First-principles data

(001) SrCaSi surface in Pnma, 4.5-Å-thick slab; DFT (PBEsol); electron affinity (EA): 2.00 eV